With RPBE//rev-vdW-DF2, we obtain for N2O* → N2* + O*, Ru(0001), 3.1 Me-amd nm⁻² precoverage (1.59 nm² cell, Me-amd: N,N'-dimethylacetamidinate) (remark: the saddle has no imaginary mode on a rigid slab; the saddle is mainly another motion than the bond's breaking; the clean surface's cell may differ in width) a change in apparent activation energy relative to the clean surface, both measured from the gas phase of 0.57 eV.

Calculations on the reaction Rh(CH2CHCHCH2)(Cp)* → Rh(CH2CHCHCH)(Cp)* + H* on Rh(111) precovered with 7.6 CO per nm² (1.57 nm² cell) with optB88-vdW//rev-vdW-DF2 (remark: the same calculation in rev-vdW-DF2 missed its lab check on clean surfaces' barriers; only an estimate, as no saddle converged; it binds differently on the clean surface) yield a change in apparent activation energy relative to the clean surface, both measured from the gas phase of 0.50 eV.

With optB88-vdW//rev-vdW-DF2, we obtain for the reaction AlH3(N(CH3)3)* → AlH3* + N(CH3)3* on Mo(110) precovered with 2.9 (CH3)3CN per nm² (1.75 nm² cell) (remark: the same calculation in rev-vdW-DF2 missed its lab check on clean surfaces' barriers; the clean surface was searched harder than the layer; only an estimate, as no saddle converged; the clean surface's cell may differ in width) a change in apparent activation energy relative to the clean surface, both measured from the gas phase of 0.69 eV.

With RPBE//rev-vdW-DF2, we obtain for the reaction Ir(cod)(Cp)* → Ir(Cp)* + cod* on Ir(111) precovered with 7.4 O per nm² (1.61 nm² cell, cod: 1,5-cyclooctadiene) (remark: DFT didn't follow the whole path; the clean surface's value is doubtful) a change in apparent activation energy relative to the clean surface, both measured from the gas phase of -1.16 eV.